Computed values

alpha-ZrSi
functional: r²SCAN
shear modulus G: 99 GPa
Young's modulus: 244 GPa

TiBiS2 in P6_3/mmc, No. 194
functional: r²SCAN
shear modulus G: 22 GPa
Young's modulus: 59 GPa